{"compound": "S at the Σ9 (114)[1-10] symmetric tilt grain boundary in fcc Cu", "system": "with 0.92 solute atoms per square nanometre", "method": "RPBE", "remark": "the same calculation in r2SCAN missed its lab check; a lower structure may exist", "energy change on moving the solute from its most stable bulk Cu site to the most stable segregation site (negative if bound) [eV]": -0.41}